Computed values

At the rev-vdW-DF2 level, N/Ti-terminated TiN(100) with adsorbed Ti(HCl)(NH<sub>2</sub>)Cl<sub>2</sub> shows a d<sub>min</sub>(Ti–N), adsorbate Ti to surface N of 1.94 Å, a shortest Ti_ads–Ti_surf distance of 2.89 Å, a d<sub>min</sub>(Cl–Ti), adsorbate Cl to surface Ti of 2.59 Å, a d<sub>min</sub>(N–Ti), adsorbate N to surface Ti of 2.19 Å, a largest Ti-Cl bond length inside the adsorbate of 2.66 Å and an intramolecular Cl–H bond length of the adsorbed species of 1.39 Å.